Ru self-adatom on Ru(0001) with 25 at.% Zr in the outermost layer by transition-state theory on PBEsol with r2SCAN+rVV10's prefactor (remark: not checked against measurements; the added element's arrangement is assumed) -> rate per path of hopping in the easiest direction (25 °C) 2.2e-10 s⁻¹, rate per path of hopping in the easiest direction (100 °C) 6.4e-06 s⁻¹, rate per path of hopping in the easiest direction (250 °C) 0.80 s⁻¹, rate per path of hopping in the easiest direction (400 °C) 530 s⁻¹
Cu self-adatom on Cu(100) with 25 at.% Mn in the outermost layer by transition-state theory on RPBE with PBEsol's prefactor (remark: not checked against measurements; the added element's arrangement is assumed) -> rate per path of hopping in the easiest direction (25 °C) 37000 s⁻¹, rate per path of hopping in the easiest direction (100 °C) 1.5e+06 s⁻¹, rate per path of hopping in the easiest direction (250 °C) 1e+08 s⁻¹, rate per path of hopping in the easiest direction (400 °C) 1.1e+09 s⁻¹